First-principles data

amorphous GaZnO_x (Ga/Zn = 5/1), Ga atom (neighbours O at 1.87, 1.89 and 1.94 Å; H at 1.54 Å; nearest metal Ga at 3.04 Å; 1.54 Å from the defect) at an O vacancy with one H 2.0 Å away (charge -1; as H on metal; the missing O was bonded to 3 Ga; the metals nearest to the vacant site are Ga at 1.2 Å, Ga at 1.5 Å, Ga at 2.9 Å, Ga at 3.3 Å and Ga at 3.5 Å)
functional: r2SCAN
remark: not checked against measurements; a learned potential made the glass; metals trap two of the electrons; includes a lasting rearrangement of the glass; without the cell's charged background, about 0.2 eV higher per unit of positive charge; with the core hole its sign may differ
Ga 1s XPS binding energy shift (initial-state approximation) referenced to the mean of all Ga sites in the defect-free film: 0.09 eV
Ga 1s BE shift (initial state only, same atom, defective minus pristine): -0.53 eV

gas-phase reaction Sn(CH<sub>3</sub>)<sub>4</sub> + HCOOH → Sn(HCOO)(CH<sub>3</sub>)<sub>3</sub> + CH<sub>4</sub>
functional: transition-state theory with Eckart tunneling on r2SCAN-D4//ωB97X-D3(BJ)
remark: the same calculation in ωB97M-V missed its lab check on rates
log10 rate constant (cm3 molecule-1 s-1, 100 °C, high-P limit): -25.2
log10 rate constant (cm3 molecule-1 s-1, 200 °C, high-P limit): -22.9
log10 rate constant (cm3 molecule-1 s-1, 300 °C, high-P limit): -21.3
log10 rate constant (cm3 molecule-1 s-1, 400 °C, high-P limit): -20.2

In-Ga-Zn oxide (amorphous, 1:1:4 metal atomic ratio), Ga atom (bonded to 4 O; 3.86 Å from the defect) (the higher in coupling of 2 such) at an O vacancy with one H 3.0 Å away (charge -1; as H on metal; the missing O was bonded to 1 In and 2 Zn; the metals nearest to the vacant site are In at 1.5 Å, Zn at 1.7 Å, Zn at 2.6 Å, Ga at 3.1 Å and Zn at 3.1 Å)
functional: r2SCAN
remark: such values missed their lab check; a learned potential made the glass; metals trap two of the electrons, and in HSE06 such forms are almost never as stable as charge +1
⁷¹Ga quadrupolar coupling constant C_Q: -14.8 MHz
electric field gradient asymmetry parameter: 0.42

wurtzite AlN (P6<sub>3</sub>mc), point defect Tc<sub>Al</sub>, charge -2, spin 2, about Cs symmetry, nucleus: Al with 4 N at 1.82 to 1.91 Å, 3.33 Å from the atom with the most spin, mean of 2 alike
functional: r2SCAN on HSE06 geometries
remark: the isotropic part lacks core polarization
isotropic ²⁷Al HFCC: 3.94 MHz
axial part b of the aluminum-27 hyperfine interaction (A∥ = A<sub>iso</sub> + 2b): 0.42 MHz